Within HSE06, Be₂ZnO₃ (I-4m2) (temperature: 300) is found to have a BTE-calculated κ_latt in the direction of easiest heat flow at 300 K (DFT-HSE06) of 57.52 W/mK, an isotropic average of κ_l at 300 K in the absence of isotopic disorder (HSE06 Boltzmann transport calculation) of 51.13 W/mK, a Γ_4ph/Γ_total of heat-carrying modes (300 K, BTE, HSE06) of 4.0 %, a phonon MFP at 50% of cumulative κ_L at 300 K from the HSE06 Boltzmann transport equation of 63.7 nm, a lattice contribution to the a-axis thermal conductivity at 300 K (HSE06 + BTE) of 57.52 W/mK and a HSE06 phonon thermal conductivity in the b direction at 300 K from Boltzmann transport theory of 57.52 W/mK.
VCuLi₂S₄ (P-42m) (temperature: 300) was studied in HSE06, where its BTE-calculated κ_latt in the direction of easiest heat flow at 300 K (DFT-HSE06) equals 10.10 W/mK, its isotropic average of κ_l at 300 K in the absence of isotopic disorder (HSE06 Boltzmann transport calculation) equals 5.49 W/mK, its Γ_4ph/Γ_total of heat-carrying modes (300 K, BTE, HSE06) equals 21.6 %, its phonon MFP at 50% of cumulative κ_L at 300 K from the HSE06 Boltzmann transport equation equals 57.6 nm, its lattice contribution to the a-axis thermal conductivity at 300 K (HSE06 + BTE) equals 3.14 W/mK and its HSE06 phonon thermal conductivity in the b direction at 300 K from Boltzmann transport theory equals 3.14 W/mK.
Within HSE06, Pd₃CuO₄ (Pmna) (temperature: 300) (remark: without scattering by spins) is found to have a BTE-calculated κ_latt in the direction of easiest heat flow at 300 K (DFT-HSE06) of 77.53 W/mK, an isotropic average of κ_l at 300 K in the absence of isotopic disorder (HSE06 Boltzmann transport calculation) of 81.38 W/mK, a lattice contribution to the a-axis thermal conductivity at 300 K (HSE06 + BTE) of 77.53 W/mK, a HSE06 phonon thermal conductivity in the b direction at 300 K from Boltzmann transport theory of 67.00 W/mK and a phonon thermal conductivity along c at 300 K from Boltzmann transport calculations with the HSE06 hybrid functional of 77.31 W/mK.